Calculated properties

crystal  space group  case  method  remark  result
TaMo₃O₈  No. 148  using the TaRu₃O₈ cell parameters  DFT-r2SCAN  -  mean nearest-neighbour (NN) spacing 1.984 Å; average Mo-site bond length (6 nearest neighbors) 2.014 Å
BiTaSe4  C2/m  on the lattice of BiTaS4  r2SCAN+D3(BJ)  -  mean nearest-neighbour (NN) spacing 2.605 Å
PbGeSi₃  No. 12  using the SnGeSi₃ cell parameters  DFT-r2SCAN  -  mean nearest-neighbour (NN) spacing 2.394 Å; average Pb-site bond length (4 nearest neighbors) 2.678 Å
FrKMnF₅  No. 47  +5.4% [001]/[100] shear strain  DFT-HSE06  -  mean nearest-neighbour (NN) spacing 2.177 Å; minimum first-shell distance around Fr 3.113 Å; distance from francium to the furthest atom in its first coordination sphere 3.347 Å
Ba₃CaIr₂O₈  No. 164  using the Ba₃CaCo₂O₈ cell parameters  DFT-r2SCAN  -  mean nearest-neighbour (NN) spacing 2.070 Å; average Ir-site bond length (4 nearest neighbors) 1.914 Å
Sm₂CrMoO₈  No. 119  +4.5% strain along [001], no Poisson relaxation  DFT-PBEsol  -  mean nearest-neighbour (NN) spacing 1.851 Å; minimum first-shell distance around Cr 1.702 Å; distance from chromium to the furthest atom in its first coordination sphere 1.702 Å
VPtSe₂Te₂  -  isolated sheet  DFT-PBEsol  -  mean nearest-neighbour (NN) spacing 2.515 Å; geometric thickness (center to center of the outermost atoms) 3.563 Å; a-axis length 3.605 Å; lattice parameter b 6.006 Å; average V-site bond length (8 nearest neighbors) 2.692 Å
TiMo₂Co  No. 44  udud magnetic order  DFT-PBEsol  -  mean nearest-neighbour (NN) spacing 2.584 Å
Hf4CuAl  P4/mmm  on the lattice of Ti4CuAl  DFT-r2SCAN  -  mean nearest-neighbour (NN) spacing 2.715 Å; average Hf-site bond length (12 nearest neighbors) 2.857 Å
HfAu₅  No. 65  using the HfRh₅ cell parameters  DFT-r2SCAN  -  mean nearest-neighbour (NN) spacing 2.735 Å; average Au-site bond length (12 nearest neighbors) 2.747 Å
AuS2Cl  C2221  +1% uniaxial strain along [100], other dimensions held  HSE06+D3  -  mean nearest-neighbour (NN) spacing 2.159 Å; minimum first-shell distance around Au 2.340 Å; distance from gold to the furthest atom in its first coordination sphere 2.475 Å
ScTlSe₂O₈  No. 164  using the ScTlS₂O₈ cell parameters  DFT-HSE06  -  mean nearest-neighbour (NN) spacing 1.775 Å; average Se-site bond length (4 nearest neighbors) 1.619 Å
MgIrZn₂O₆  No. 146  -  DFT-r2SCAN  doubtful  mean nearest-neighbour (NN) spacing 1.956 Å; minimum first-shell distance around Ir 1.937 Å; distance from iridium to the furthest atom in its first coordination sphere 1.946 Å
KLaSn₂O₆  No. 121  (001) biaxial strain, ε∥ = +2%, ε⊥ = 0  DFT-r2SCAN  -  mean nearest-neighbour (NN) spacing 2.190 Å; minimum first-shell distance around O 2.065 Å; distance from oxygen to the furthest atom in its first coordination sphere 2.098 Å
L21 TiCu₂Al  -  using the TiIr₂Al cell parameters  DFT-PBEsol  -  mean nearest-neighbour (NN) spacing 2.636 Å; average Cu-site bond length (8 nearest neighbors) 2.636 Å
SbI₃  No. 12  using the RuI₃ cell parameters  r2SCAN+rVV10  -  mean nearest-neighbour (NN) spacing 2.937 Å; average Sb-site bond length (6 nearest neighbors) 2.939 Å